When As<sub>O</sub> (site 2 of 3) in zinkosite (ZnSO<sub>4</sub>) (3.12% As) is calculated with r2SCAN, the net spin moment of the cell is 1 μB and the largest spin moment on one atom is 0.423 μB.
When Ga<sub>Cd</sub> in Zn<sub>4</sub>CdMgS<sub>6</sub> (space group R3) (1 in 4) is calculated with r2SCAN (remark: doubtful: the moment doesn't fit the electron count, so bands are partly filled on this k-mesh), the net spin moment of the cell is 0.750 μB and the largest spin moment on one atom is 0.212 μB.
When Rh<sub>Co</sub> in CoLa<sub>2</sub>MgO<sub>6</sub> (space group R-3) (1 in 4) is calculated with PBEsol+SOC, the net spin moment of the cell is 3.908 μB, the largest spin moment on one atom is 0.691 μB and the largest orbital moment on one atom, in size is 0.123 μB.
When Au<sub>Co</sub> (next to 6 Co and 6 Ru) in Co<sub>2</sub>IrRu<sub>2</sub> (space group R3m) (25% Au) is calculated with r2SCAN (remark: doubtful), the net spin moment of the cell is 7.763 μB.
When a neutral Hf vacancy in HfZrO4 (space group I41md) (24-atom cell) is calculated with optB86b-vdW (remark: doubtful: the moment doesn't fit the electron count, so bands are partly filled on this k-mesh), the net spin moment of the cell is 3.051 μB and the largest spin moment on one atom is 0.609 μB.
We ran rev-vdW-DF2 on W<sub>Mo</sub> in Mo<sub>2</sub>CaO<sub>4</sub> (space group Imma) (1 in 8) and found that its net spin moment of the cell is 0.002 μB and its largest spin moment on one atom is 1.780 μB.
We ran HLE17 on K substituting for Rb in Rb2LiCrBr6 (space group P-3m1) (1 in 6) and found that its net spin moment of the cell is 9 μB and its largest spin moment on one atom is 3.358 μB.
When Co substituting for Fe in Yb2FeS4 (space group I41/amd) (1 in 4) is calculated with HSE06 (remark: 4f moments left out), the net spin moment of the cell is 13 μB and the largest spin moment on one atom is 3.477 μB.
We ran PBEsol on a neutral Rb monovacancy (VRb) in Rb2KOCl (space group Cmcm) (30-atom cell) and found that its net spin moment of the cell is 1 μB and its largest spin moment on one atom is 0.246 μB.
We ran PBEsol on a neutral Ga-on-As antisite in Ga4P2AsSb (space group Pm) (32-atom cell) (remark: doubtful) and found that its net spin moment of the cell is 0.146 μB and its largest spin moment on one atom is 0.015 μB.
We ran r2SCAN on Ta<sub>W</sub> in WN<sub>2</sub> (space group Fd-3m) (1 in 8) (remark: doubtful) and found that its net spin moment of the cell is 0.184 μB and its largest spin moment on one atom is 0.019 μB.
We ran r2SCAN on P<sub>O</sub> (site 1 of 2) in LuH<sub>2</sub>O<sub>2</sub>Cl (space group Pnma) (1 in 16) and found that its net spin moment of the cell is 1 μB.
When neutral V<sub>Br</sub> in SrCsBr<sub>3</sub> (space group R-3) (30-atom cell) is calculated with PBEsol, the net spin moment of the cell is 1 μB and the largest spin moment on one atom is 0.040 μB.
We ran r2SCAN on Si<sub>As</sub> in xenotime-type ScAsO<sub>4</sub> (25% Si) and found that its net spin moment of the cell is 1 μB and its largest spin moment on one atom is 0.197 μB.
When As<sub>Te</sub> in ordered InTe<sub>0.5</sub>Se<sub>0.5</sub> (space group P-6m2) (25% As) is calculated with HSE06+D3(BJ) (remark: doubtful), the net spin moment of the cell is 0.125 μB and the largest spin moment on one atom is 0.030 μB.
We ran r2SCAN on Nb<sub>Ti</sub> in Al<sub>2</sub>TiCl<sub>8</sub> (space group C2/c) (1 in 4) and found that its net spin moment of the cell is 9 μB and its largest spin moment on one atom is 2.108 μB.
When Ti<sub>Al</sub> in ordered In<sub>0.8</sub>Al<sub>0.2</sub>Sb (space group I-4) (1 in 4) is calculated with PBEsol (remark: doubtful: the moment doesn't fit the electron count, so bands are partly filled on this k-mesh), the net spin moment of the cell is 0.750 μB and the largest spin moment on one atom is 0.650 μB.
When neutral V<sub>Sr</sub> in SrBaSi (space group Pnma) (24-atom cell) is calculated with PBEsol (remark: doubtful: the moment doesn't fit the electron count, so bands are partly filled on this k-mesh), the net spin moment of the cell is 1.131 μB and the largest spin moment on one atom is 0.176 μB.
We ran PBEsol on K<sub>Sr</sub> in tetragonal double perovskite WZnSr<sub>2</sub>O<sub>6</sub> (1 in 6) (remark: doubtful) and found that its net spin moment of the cell is 0.120 μB and its largest spin moment on one atom is 0.023 μB.
We ran MS1 on Ag<sub>Mo</sub> in wolframite-type MoMgO<sub>4</sub> (12.5% Ag) and found that its net spin moment of the cell is 1 μB and its largest spin moment on one atom is 0.406 μB.
When Sb<sub>P</sub> in MnBaP<sub>2</sub>Se<sub>8</sub> (space group P-3) (1 in 6) is calculated with r2SCAN, the net spin moment of the cell is 9 μB and the largest spin moment on one atom is 3.432 μB.
When Cl<sub>O</sub> in double perovskite NbDyBa<sub>2</sub>O<sub>6</sub> (8.33% Cl) is calculated with HSE06, the net spin moment of the cell is 9.217 μB and the largest spin moment on one atom is 4.900 μB.
We ran PBEsol on neutral V<sub>As</sub> in AuAsO<sub>4</sub> (space group I-4) (48-atom cell) and found that its net spin moment of the cell is 5 μB and its largest spin moment on one atom is 0.891 μB.
We ran HSE06+SOC on Er<sub>Al</sub> in AlGa<sub>2</sub>In<sub>3</sub>As<sub>6</sub> (space group Pm) (1 in 4) (remark: doubtful) and found that its net spin moment of the cell is 2.867 μB, its largest spin moment on one atom is 2.848 μB and its largest orbital moment on one atom, in size is 3.781 μB.
We ran LDA on Tl<sub>Hg</sub> in Zn<sub>2</sub>HgS<sub>2</sub>Se (space group P3m1) (1 in 4) (remark: doubtful: the moment doesn't fit the electron count, so bands are partly filled on this k-mesh) and found that its net spin moment of the cell is 0.551 μB and its largest spin moment on one atom is 0.134 μB.
We ran r2SCAN on Ti substituting for Lu (site 3 of 4) in Sr3Lu4O9 (space group R3) (1 in 8) and found that its net spin moment of the cell is 1 μB and its largest spin moment on one atom is 0.725 μB.
We ran PBEsol on Cd<sub>V</sub> in VCa<sub>3</sub>N<sub>3</sub> (space group Cmcm) (1 in 4) and found that its net spin moment of the cell is 1 μB and its largest spin moment on one atom is 0.281 μB.
We ran r2SCAN on a neutral Ti vacancy in Lu2Ti2O7 (space group C2/m) (33-atom cell) and found that its net spin moment of the cell is 4 μB and its largest spin moment on one atom is 0.809 μB.
We ran r2SCAN on P substituting for O in BeO (space group P42/mnm) (1 in 16) and found that its net spin moment of the cell is 1 μB and its largest spin moment on one atom is 0.307 μB.
We ran r2SCAN+D3(BJ) on Zn substituting for Cu in RbK3Cu2As2 (space group Pm) (1 in 8) (remark: doubtful) and found that its net spin moment of the cell is 0.000 μB and its largest spin moment on one atom is 0.000 μB.
When Cl<sub>Se</sub> (site 1 of 2) in RhNaSe<sub>2</sub> (space group R3m) (25% Cl) is calculated with r2SCAN (remark: doubtful), the net spin moment of the cell is 0.225 μB and the largest spin moment on one atom is 0.170 μB.
We ran r2SCAN on neutral K<sub>Ag</sub> in V<sub>2</sub>FeAg<sub>2</sub>KO<sub>8</sub> (space group P-3) (42-atom cell) (remark: not the ground state) and found that its net spin moment of the cell is 15 μB and its largest spin moment on one atom is 4.028 μB.